Calculated properties

Compound & System & Functional & Remark & Result \\
\hline
bare, unpassivated (001) surface of the monoclinic polymorph of HfO₂ & surface Hf atom (bonded to 6 O, and to Cl of the adsorbate; 1.1 Å below the adsorbate-free surface's top heavy atom) beside reacted SiMe3Cl (split into C3H9Si (on O) and Cl (on Hf)), areal coverage of 0.95 per square nanometer & r2SCAN ΔSCF on r2SCAN+rVV10 geometries & its lab check passed, but had no case like this; the surface is metastable, as it has a lower form; its calibration, in a metal, may not carry over; other products may be lower; less sure for a transition metal in a compound & Hf 4f7/2 core ionization energy (relative to the vacuum level of the surface with no adsorbate, calibrated using one experimental peak) 22.00 eV \\
(101)-oriented α-cristobalite SiO₂ with a single-silanol surface concentration of 4.9 × 10¹⁴ cm⁻² & Hf atom (in C6H20HfLaN3O2; bonded to O and 3 N) of the adsorbed product of the step La-O-H* + Hf(NMe2)4 → La-O-Hf(NMe2)3* + HNMe2 (earlier: LaCp3 binds at O-H and loses Cp as CpH, then H2O replaces the grafted group's Cp with OH, releasing CpH (twice)), areal coverage of 0.61 per square nanometer & PBEsol ΔSCF on r2SCAN+rVV10 geometries & its lab check passed, but had no case like this; its calibration, in a metal, may not carry over; the product may have lower forms; less sure, as electrons probably drifted into a level that the hole pulls down; less sure for a transition metal in a compound & Hf 4f7/2 core ionization energy (relative to the vacuum level of the surface with no adsorbate, calibrated using one experimental peak) 20.31 eV \\
Si(100)-(2×1):H,OH with one of each on every dimer and all OH along the same edge of the row & Hf atom (bonded to 4 I, and to O of the surface) of intact adsorbed HfI4, areal coverage of 0.85 per square nanometer & r2SCAN ΔSCF on r2SCAN+rVV10 geometries & its lab check passed, but had no case like this; its calibration, in a metal, may not carry over; less sure, as electrons probably drifted into a level that the hole pulls down; less sure for a transition metal in a compound & Hf 4f7/2 core ionization energy (relative to the vacuum level of the surface with no adsorbate, calibrated using one experimental peak) 21.56 eV \\
hydroxyl-terminated bixbyite In₂O₃(111) with 3.4 bridging OH groups per square nanometer & Hf atom (in Cl3Hf; bonded to 3 Cl, and to 2 O of the surface) of the adsorbed product of the step O-H* + HfCl4 → O-HfCl3* + HCl, areal coverage of 0.56 per square nanometer & HSE06 ΔSCF on r2SCAN+rVV10 geometries & its lab check passed, but had no case like this; its calibration, in a metal, may not carry over; the product may have lower forms; less sure for a transition metal in a compound & Hf 4f7/2 core ionization energy (relative to the vacuum level of the surface with no adsorbate, calibrated using one experimental peak) 21.23 eV \\
hydroxylated α-Al₂O₃(0001) termination with 15.3 μ-OH/nm² & Hf atom (in Cl2HHfO; bonded to O and 2 Cl, and to 3 O of the surface) of the adsorbed product of the step O-HfCl3* + H2O → O-HfCl2(OH)* + HCl (earlier: HfCl4 binds at O-H and loses Cl as HCl), areal coverage of 0.73 per square nanometer & HSE06 ΔSCF on r2SCAN+rVV10 geometries & its lab check passed, but had no case like this; its calibration, in a metal, may not carry over; the product may have lower forms; less sure for a transition metal in a compound & Hf 4f7/2 core ionization energy (relative to the vacuum level of the surface with no adsorbate, calibrated using one experimental peak) 20.88 eV \\
β-Si₃N₄(0001) slab terminated by 6.0 NH₂ and 6.0 NH per square nanometer of surface & Hf atom (bonded to 4 F, and to N of the surface) of intact adsorbed HfF4, areal coverage of 0.67 per square nanometer & r2SCAN ΔSCF on r2SCAN+rVV10 geometries & its lab check passed, but had no case like this; its calibration, in a metal, may not carry over; less sure, as electrons probably drifted into a level that the hole pulls down; less sure for a transition metal in a compound & Hf 4f7/2 core ionization energy (relative to the vacuum level of the surface with no adsorbate, calibrated using one experimental peak) 21.62 eV \\
clean W(110) & Hf atom (in Cl3Hf; bonded to 3 Cl, and to 4 W of the surface) of the adsorbed product of the step HfCl4 → HfCl3* + Cl*, areal coverage of 0.88 per square nanometer & RPBE ΔSCF on r2SCAN+rVV10 geometries & its lab check passed, but had no case like this; its calibration, in a metal, may not carry over; the product may have lower forms; less sure for a transition metal in a compound & Hf 4f7/2 core-level binding energy relative to EF (calibrated against one experimental peak) 15.31 eV \\